Ac3Cu3Sb4 (I-43d); r²SCAN+rVV10; total magnetic moment per atom: 0.00 μB per atom
NiNb2O6 (nickel niobate) (P4_2/mnm); r²SCAN+U (remark: the magnetic order is undecided); total magnetic moment per atom: 0.22 μB per atom
Ca2PtSn (F-43m); DFT (PBE); total magnetic moment per atom: 0.00 μB per atom
MnOF (P2_1/m); r²SCAN+rVV10; total magnetic moment per atom: 0.00 μB per atom